Compound; Space group; Functional; Mean formation energy of a set of vacancies [eV]
Al₃MgY₅; P6₃/mcm; r²SCAN; 1.27
Al₃CrZr₂; R3̄m; r²SCAN; 1.85
ReGe₂; C2/m; r²SCAN; 2.51
ZrHf₃Si₂; Cmmm; r²SCAN; 3.51
AuIn2; Fm-3m; GGA-PBEsol; 0.84
Al₃FeZr₂; R3̄m; r²SCAN; 2.21
PaGe; P6₃/mmc; r²SCAN; 2.67
NaCl-type ThGe; -; GGA-PBEsol; 3.43
Mn₃Zr₂Ge; R3̄m; r²SCAN; 2.25
RuY₂Si; Amm2; r²SCAN; 2.00
ZrVSi; I4/mmm; r²SCAN; 3.17
Co₄Nb₃TiGe₄; P4̄3m; r²SCAN; 2.29